First-principles data

With HSE, we obtain for Pb incorporated on the Al sublattice (PbAl) in ordered In0.125Al0.875N in Cm, no. 8 (an ordered alloy, on the 2a site with 4 N neighbours at a mean 1.91 Å) a distance between Pb and its nearest neighbor N in the +1 charge state of 2.11 Å, a distance of the Pb atom from the lattice site, charge +1 of 0.01 Å, a distance between Pb and its nearest neighbor N in the 0 charge state of 2.19 Å, a distance of the Pb atom from the lattice site, charge 0 of 0.06 Å, a distance between Pb and its nearest neighbor N in the -1 charge state of 2.27 Å and a distance of the Pb atom from the lattice site, charge -1 of 0.14 Å.